{"formula": "silicon (100) surface in the 2×1 reconstruction with one hydrogen atom bonded to each dimer atom", "case": "Sb atom (in C4H12N2Sb; bonded to 2 N, and to Si of the surface) of the adsorbed product of the step Si-H* + Sb(NMe2)3 → Si-Sb(NMe2)2* + HNMe2, adsorption density 0.85 nm⁻²", "xc": "r2SCAN ΔSCF on r2SCAN+rVV10 geometries", "remark": "not checked against measurements; the product may have lower forms", "initial-state part of the Sb 3d5/2 shift (relative to Sb bonded to 3 N in gaseous Sb(NMe2)3) [eV]": 0.38}